With hybrid DFT (HSE06), we obtain for ScRh₂Cu [#123] a lowest zone-centre optic mode frequency (negative when imaginary) of 120.7 1/cm.